First-principles data

PBEsol+DMFT predicts that hexagonal Sn5GaMn6Zr in P-6m2 has a largest screened d-shell local moment in the paramagnetic phase of 2.980 Bohr magnetons and a maximum instantaneous local moment of a d shell of 3.290 Bohr magnetons.

PBEsol+DMFT predicts that a (10-10) surface slab of Pd2LaMgGe2 (approximately 8 Å thick, indexed in the ordered unit cell, with Ni on the outermost Pd sites) has a largest screened d-shell local moment in the paramagnetic phase of 0.063 Bohr magnetons, a maximum instantaneous local moment of a d shell of 0.955 Bohr magnetons and a quasiparticle mass enhancement of 1.090.